{"compound": "the gas-phase protolysis Ir(EtCp)(chd) + CH3OH → Ir(CH3O)(chd) + EtCpH", "system": "EtCpH: 1-ethylcyclopentadiene, chd: 1,3-cyclohexadiene", "method": "r²SCAN-D4//ωB97X-D3(BJ)", "remark": "the same calculation in ωB97M-V missed its lab check on transition metals' reaction enthalpies", "enthalpy of reaction at 298 K [kJ/mol]": 149.7}
{"compound": "vapor-phase reaction of (acetylacetonato)(1,5-cyclooctadiene)iridium with H2 yielding IrH2(acac)(cod)", "system": "acac: acetylacetonate, cod: 1,5-cyclooctadiene", "method": "r²SCAN-D4//ωB97X-D3(BJ)", "remark": "the same calculation in ωB97M-V missed its lab check on transition metals' reaction enthalpies", "enthalpy of reaction at 298 K [kJ/mol]": -6.2}
{"compound": "vapor-phase conversion of AlCl3 to Al(N(CH3)2)Cl2 by protonolysis with HN(CH3)2 (byproduct HCl)", "method": "CCSD(T)//ωB97X-D3(BJ)", "enthalpy of reaction at 298 K [kJ/mol]": 48.8}
{"compound": "vapor-phase conversion of MoCl5 to Mo((CH3)3CNH)Cl4 by protonolysis with (CH3)3CNH2 (byproduct HCl)", "method": "PBE0-D3(BJ)//ωB97X-D3(BJ)", "remark": "the same calculation in ωB97M-V missed its lab check on transition metals' reaction enthalpies", "enthalpy of reaction at 298 K [kJ/mol]": -35.5}
{"compound": "gas-phase protolysis Si(CH3)3(N(CH3)2) + HI → SiI(CH3)3 + HN(CH3)2", "method": "CCSD(T)//ωB97X-D3(BJ)", "enthalpy of reaction at 298 K [kJ/mol]": -38.9}
{"compound": "gas-phase protolysis Al(CH3CH(CH3)O)(CH3)2 + HCOOH → Al(HCOO)(CH3)2 + CH3CH(CH3)OH", "method": "CCSD(T)//ωB97X-D3(BJ)", "enthalpy of reaction at 298 K [kJ/mol]": -67.8}
{"compound": "gas-phase reaction AlH(CH3)2 → Al(CH3) + CH4", "method": "RPBE//PBE0-D3(BJ)", "remark": "not checked against measurements", "reaction enthalpy at 298 K [kJ/mol]": 84.7}
{"compound": "gas-phase silylation Ir(acac)(cod) + SiH4 → Ir(SiH3)(cod) + Hacac", "system": "Hacac: acetylacetone (enol), acac: acetylacetonate, cod: 1,5-cyclooctadiene", "method": "PW6B95-D3(BJ)//ωB97X-D3(BJ)", "remark": "not checked against measurements", "enthalpy of reaction at 298 K [kJ/mol]": 155.7}
{"compound": "gas-phase reaction Si3H8 → SiH3SiHSiH3 + H", "method": "r²SCAN+rVV10//PBE0-D3(BJ)", "remark": "not checked against measurements", "reaction enthalpy at 298 K [kJ/mol]": 343.3}
{"compound": "gas-phase reaction AsMe3 + HF → AsMe2F + CH4", "method": "ωB97M-V//PBE0-D3(BJ)", "reaction enthalpy at 298 K [kJ/mol]": -58.6, "Gibbs energy change on reaction at 298 K and 1 bar [kJ/mol]": -61, "Gibbs energy change on reaction at 500 K and 1 bar [kJ/mol]": -63, "Gibbs energy change on reaction at 700 K and 1 bar [kJ/mol]": -63}
{"compound": "homogeneous gas-phase ligand-transfer reaction [Ni(allyl)(Cp)] + BH3 → [NiH(Cp)] + BH2CH2CHCH2", "method": "PBE0-D3(BJ)//ωB97X-D3(BJ)", "remark": "not checked against measurements", "enthalpy of reaction at 298 K [kJ/mol]": 67.4}
{"compound": "ScBr3 + AlH(CH3)2 → ScHBr2 + Al(CH3)2Br (gas-phase ligand exchange)", "method": "PBE0-D3(BJ)//ωB97X-D3(BJ)", "remark": "not checked against measurements", "enthalpy of reaction at 298 K [kJ/mol]": 51.3}
{"compound": "the gas-phase reaction Al(N(CH3)2)2(dmap) → Al(CH3N(CH3)CH2CH(CH2)O)(N(CH3)2) + HN(CH3)2", "system": "dmap: 1-dimethylamino-2-propoxide", "method": "RPBE//PBE0-D3(BJ)", "remark": "not checked against measurements", "reaction enthalpy at 298 K [kJ/mol]": 147.6}
{"compound": "the gas-phase reaction Al(N(CH3)2)2Cp → Al(CH3NCH2)Cp + HN(CH3)2", "method": "ωB97M(2)//PBE0-D3(BJ)", "remark": "not checked against measurements", "reaction enthalpy at 298 K [kJ/mol]": 246.2}
{"compound": "gas-phase reaction GeH3(OiPr) → GeH3(OH) + propene", "method": "ωB97M-V//PBE0-D3(BJ)", "remark": "not checked against measurements", "reaction enthalpy at 298 K [kJ/mol]": 61.5, "Gibbs energy change on reaction at 298 K and 1 bar [kJ/mol]": 11, "Gibbs energy change on reaction at 500 K and 1 bar [kJ/mol]": -25, "Gibbs energy change on reaction at 700 K and 1 bar [kJ/mol]": -60}
{"compound": "gas-phase reaction AlCl2(StBu) → AlCl2(SH) + Me2C=CH2", "method": "PBE0-D3(BJ)", "remark": "not checked against measurements", "reaction enthalpy at 298 K [kJ/mol]": 78.9, "reaction entropy at 298 K and 1 bar [J/(mol K)]": 189}
{"compound": "the gas-phase reaction Mo(EtCp)(CO)2(NO) + NH3 → Mo(NH2)(CO)2(NO) + EtCpH", "method": "CCSD(T)//PBE0-D3(BJ)", "remark": "not checked against measurements", "reaction enthalpy at 298 K [kJ/mol]": 219.2}
{"compound": "Ta(CH3)3Cl2 + SiH2Cl2 → Ta(CH3)2Cl3 + SiH2ClCH3 (gas-phase ligand exchange)", "method": "PBE0-D3(BJ)//ωB97X-D3(BJ)", "remark": "not checked against measurements", "enthalpy of reaction at 298 K [kJ/mol]": -69.2}
{"compound": "gas-phase reaction SiMe3Cl + NH3 → SiMe3(NH2) + HCl", "method": "PBE0-D3(BJ)", "reaction enthalpy at 298 K [kJ/mol]": 60.1, "reaction entropy at 298 K and 1 bar [J/(mol K)]": 8}
{"compound": "gas-phase reaction Co(iPr-amd)2 → Co(CH3CH(CH3)NC(CH3)NCHCH3)(iPr-amd) + CH3", "system": "iPr-amd: N,N'-diisopropylacetamidinate", "method": "r²SCAN-D4//PBE0-D3(BJ)", "remark": "not checked against measurements; a ground state's spin is unsure", "reaction enthalpy at 298 K [kJ/mol]": 242.0}
{"compound": "the gas-phase reaction cyclo[C(CH2CH3)(SiCl3)CHCHCHCH] → EtCp + SiCl3", "method": "r²SCAN+rVV10//PBE0-D3(BJ)", "remark": "not checked against measurements", "reaction enthalpy at 298 K [kJ/mol]": 266.8}
{"compound": "the gas-phase reaction Si(OtBu)4 + H2S → Si(OtBu)3(SH) + tBuOH", "method": "ωB97M(2)//PBE0-D3(BJ)", "remark": "not checked against measurements", "reaction enthalpy at 298 K [kJ/mol]": 64.2}
{"compound": "the gas-phase reaction Zn(nPr)2 → ZnH(nPr) + propene", "method": "PBE0-D3(BJ)", "remark": "not checked against measurements", "reaction enthalpy at 298 K [kJ/mol]": 104.9, "reaction entropy at 298 K and 1 bar [J/(mol K)]": 175}
{"compound": "the gas-phase ligand exchange IrF6 + Zn(C2H5)2 → Ir(C2H5)F5 + Zn(C2H5)F", "method": "ωB97M-V//ωB97X-D3(BJ)", "remark": "not checked against measurements; strong spin-orbit coupling is left out", "enthalpy of reaction at 298 K [kJ/mol]": -148.5, "ΔG_rxn (100 °C, 1 bar) [kJ/mol]": -158.1, "ΔG_rxn (200 °C, 1 bar) [kJ/mol]": -160.5, "ΔG_rxn (300 °C, 1 bar) [kJ/mol]": -163.0, "ΔG_rxn (400 °C, 1 bar) [kJ/mol]": -165.4}